- Cd1 Hg2 Se1 Te2 (Cmc21), conduction electrons: r2SCAN + spin-orbit coupling (remark: The undoped crystal's own electrons and holes change the coefficient by 10 μV/K or more up to 10¹⁸ per cm³ at 300 K, up to 10¹⁸ at 600 K and up to 10¹⁹ at 900 K, and the second set's often at heavier doping and lower temperature too. Those values hang on the gap, and on giving electrons and holes the same relaxation time. r2SCAN can close a real gap. HSE06 gives these bands a gap of 0.25 eV) Seebeck coefficient (1e+18 cm⁻³ doping, 300 K) -80 uV/K, Seebeck coefficient (1e+19 cm⁻³ doping, 300 K) -40 uV/K
- SrVAsO6 (P-31c), holes: HSE06 + spin-orbit coupling (remark: The holes are so heavy that they may hop rather than move in bands, which the calculation assumes) Seebeck coefficient (1e+18 cm⁻³ doping, 300 K) 785 uV/K, Seebeck coefficient (1e+19 cm⁻³ doping, 300 K) 587 uV/K, Seebeck coefficient (1e+20 cm⁻³ doping, 300 K) 390 uV/K, Seebeck coefficient (1e+21 cm⁻³ doping, 300 K) 200 uV/K
- Hg1 Rb2 Sn1 Te4 (I-42m), conduction electrons: r2SCAN + spin-orbit coupling (remark: The undoped crystal's own electrons and holes change the coefficient by 10 μV/K or more up to 10¹⁸ per cm³ at 900 K, and the second set's often at heavier doping and lower temperature too. Those values hang on the gap, and on giving electrons and holes the same relaxation time. r2SCAN usually makes a gap too narrow. HSE06 gives these bands a gap of 1.00 eV) Seebeck coefficient (1e+18 cm⁻³ doping, 300 K) -339 uV/K, Seebeck coefficient (1e+19 cm⁻³ doping, 300 K) -156 uV/K, Seebeck coefficient (1e+20 cm⁻³ doping, 300 K) -44 uV/K
- Ca5Si3 (I4/mcm), electrons: r2SCAN + spin-orbit coupling (remark: The undoped crystal's own electrons and holes change the coefficient by 10 μV/K or more up to 10²⁰ per cm³ at 300 K, up to 10²⁰ at 600 K and up to 10²¹ at 900 K, and the second set's often at heavier doping and lower temperature too. Those values, of which some even have their sign reversed, hang on the overlap, and on giving electrons and holes the same relaxation time. r2SCAN can close a real gap. HSE06 gives these bands no gap) Seebeck coefficient (1e+18 cm⁻³ doping, 300 K) 6 uV/K, Seebeck coefficient (1e+19 cm⁻³ doping, 300 K) 5 uV/K, Seebeck coefficient (1e+20 cm⁻³ doping, 300 K) -8 uV/K, Seebeck coefficient (1e+21 cm⁻³ doping, 300 K) -26 uV/K
- NaHoS2 (R-3m), holes: hybrid DFT (HSE06) Seebeck coefficient (1e+18 cm⁻³ doping, 300 K) 576 uV/K, Seebeck coefficient (1e+19 cm⁻³ doping, 300 K) 379 uV/K, Seebeck coefficient (1e+20 cm⁻³ doping, 300 K) 199 uV/K, Seebeck coefficient (1e+21 cm⁻³ doping, 300 K) 88 uV/K
- Ba2SiP2 (P21/c), electrons: HSE06 + spin-orbit coupling Seebeck coefficient (1e+18 cm⁻³ doping, 300 K) -456 uV/K, Seebeck coefficient (1e+19 cm⁻³ doping, 300 K) -263 uV/K, Seebeck coefficient (1e+20 cm⁻³ doping, 300 K) -104 uV/K, Seebeck coefficient (1e+21 cm⁻³ doping, 300 K) -31 uV/K
- Ge1 In2 S4 (Pnma), p-type carriers: HSE06 + spin-orbit coupling Seebeck coefficient (1e+18 cm⁻³ doping, 300 K) 496 uV/K, Seebeck coefficient (1e+19 cm⁻³ doping, 300 K) 302 uV/K, Seebeck coefficient (1e+20 cm⁻³ doping, 300 K) 141 uV/K, Seebeck coefficient (1e+21 cm⁻³ doping, 300 K) 32 uV/K
- P2 S7 (P21/c), p-type carriers: HSE06 + spin-orbit coupling Seebeck coefficient (1e+18 cm⁻³ doping, 300 K) 605 uV/K, Seebeck coefficient (1e+19 cm⁻³ doping, 300 K) 407 uV/K, Seebeck coefficient (1e+20 cm⁻³ doping, 300 K) 213 uV/K, Seebeck coefficient (1e+21 cm⁻³ doping, 300 K) 37 uV/K
- L-Mg2NF, p-type carriers: HSE06 + spin-orbit coupling Seebeck coefficient (1e+18 cm⁻³ doping, 300 K) 702 uV/K, Seebeck coefficient (1e+19 cm⁻³ doping, 300 K) 504 uV/K, Seebeck coefficient (1e+20 cm⁻³ doping, 300 K) 306 uV/K, Seebeck coefficient (1e+21 cm⁻³ doping, 300 K) 117 uV/K
- BaCu2Se2 (I4/mmm), holes: HSE06 + spin-orbit coupling Seebeck coefficient (1e+18 cm⁻³ doping, 300 K) 426 uV/K, Seebeck coefficient (1e+19 cm⁻³ doping, 300 K) 238 uV/K, Seebeck coefficient (1e+20 cm⁻³ doping, 300 K) 104 uV/K, Seebeck coefficient (1e+21 cm⁻³ doping, 300 K) 65 uV/K
- Zr(HPO3)2 (P-3), holes: HSE06 + spin-orbit coupling Seebeck coefficient (1e+18 cm⁻³ doping, 300 K) 666 uV/K, Seebeck coefficient (1e+19 cm⁻³ doping, 300 K) 468 uV/K, Seebeck coefficient (1e+20 cm⁻³ doping, 300 K) 271 uV/K, Seebeck coefficient (1e+21 cm⁻³ doping, 300 K) 91 uV/K
- tysonite lanthanum(III) fluoride (P-3c1), conduction electrons: r2SCAN + spin-orbit coupling (remark: The electrons are so heavy that they may hop rather than move in bands, which the calculation assumes) Seebeck coefficient (1e+18 cm⁻³ doping, 300 K) -827 uV/K, Seebeck coefficient (1e+19 cm⁻³ doping, 300 K) -629 uV/K, Seebeck coefficient (1e+20 cm⁻³ doping, 300 K) -430 uV/K, Seebeck coefficient (1e+21 cm⁻³ doping, 300 K) -230 uV/K